amorphous InGaZnO4 of low density (5.53 g/cm³), O atom (bonded to 1 In and 2 Ga; to 1 In, 2 Ga and 1 Zn without the defect; 2.85 Å from the defect) at an O vacancy (charge +2; the missing O was bonded to 2 In and 2 Ga; nearest metals In at 2.3 Å, Ga at 2.5 Å, In at 2.6 Å, Ga at 3.0 Å and Ga at 3.3 Å) by r²SCAN (remark: such values missed their lab check; a learned potential made the glass) => C_Q(¹⁷O) 5.54 MHz, quadrupolar asymmetry parameter ηQ 0.21